Calculated properties

Task: estimate the DD-RSH-CAM with spin-orbit coupling result for LiGaO2 in Pna2_1, No. 33.
Answer: computed excess of the least direct gap over the band gap by DD-RSH-CAM 0.00 eV

Q: What does r²SCAN give for Cu2ZnSiTe3S in Cm, No. 8?
A: The lattice thermal conductivity along a at 300 K by the Boltzmann equation in r2SCAN is 6.00 W/(m K), the lattice thermal conductivity along b at 300 K by the Boltzmann equation in r2SCAN is 6.44 W/(m K), the lattice thermal conductivity along c at 300 K by the Boltzmann equation in r2SCAN is 5.80 W/(m K), the free path beyond which half of the heat is carried at 300 K by the Boltzmann equation in r2SCAN is 112.0 nm, the mean lattice thermal conductivity with one isotope of each element at 300 K by the Boltzmann equation in r2SCAN is 6.10 W/(m K) and the share of the heat-carrying phonons' scattering that is by four-phonon collisions at 300 K by the Boltzmann equation in r2SCAN is 12.2 %.